Q: What does r²SCAN give for a (001) slab of β-tungsten oxide (W10O29) (outermost layer WO, subsurface O)?
A: The γ_surf is 1.40 J/m2.

Q: What does HSE give for interstitial S in InGaS3 (Cmc21)?
A: The trap level Et − Ev (+/2+) is 0.69 eV, the trap depth Ec − Et (+/2+) is 2.08 eV, the trap level Et − Ev (0/+) is 0.92 eV, the trap depth Ec − Et (0/+) is 1.85 eV, the trap level Et − Ev (2−/0) is 2.62 eV and the trap depth Ec − Et (2−/0) is 0.15 eV.

Q: What does r²SCAN give for a (11-23) slab of HoAl3(BO3)4 (holmium aluminium borate) (No. 155) (outermost layer O, subsurface 2 O, O and Ho, from the bulk band edges) (remark: 4f levels left out)?
A: The electron affinity (EA) is 1.41 eV.

Q: What does r²SCAN give for a neutral S monovacancy (V_S) in Ga7S10 (No. 155) (in the sulfur-rich limit, 9e position at fractional coordinates 0.18, 0, 0.5)?
A: The defect formation energy (no ionic relaxation) is 2.62 eV and the change in total magnetic moment is 0.0 μB.

Q: What does r2SCAN+rVV10 give for the (100) surface of Pb3SI3Br (P21/m) (ending in I over I and Pb)?
A: The mean in-plane tensile surface stress is 0.1 N/m.

Task: estimate the r2SCAN with HSE06 band edges result for interstitial Ca in CaSc2S4 (Pnma) (in the growth that favours it most) (remark: further charges may be stable).
Answer: E_f(q = +2, EF = E_VBM) 0.31 eV, E_f(q = +1, EF = E_VBM) 2.48 eV and E_f(q = 0, EF = E_VBM) 4.72 eV

Q: What does r2SCAN with HSE06 band edges give for O vacancy in Hf3ZrO8 (P-1) (site 2i at 0.43 0.35 0.83) (remark: further charges may be stable)?
A: The number of unpaired electrons in the +2 charge state is 0.00, the number of unpaired electrons in the +1 charge state is 1 and the number of unpaired electrons in the 0 charge state is 0.00.

Task: estimate the r2SCAN+rVV10 with HSE06 band edges result for N on Se's site in SiSeS (Cmmm) (remark: further charges may be stable).
Answer: trap level Et − Ev (−/0) 1.03 eV and trap depth Ec − Et (−/0) 2.01 eV